First-principles data

tetragonal ThGeSe [I4/mmm], (101) slab, terminated by Se over Th
functional: r²SCAN
workfunction: 3.8 eV

monoclinic RbBS₃ [P2₁/c], P dopant on a S site, 4e (0.43, 0.68, 0.67)
functional: r2SCAN with HSE06 band edges
number of unpaired spins in charge state +1: 0.00
number of unpaired spins in charge state 0: 1
number of unpaired spins in charge state -1: 0.00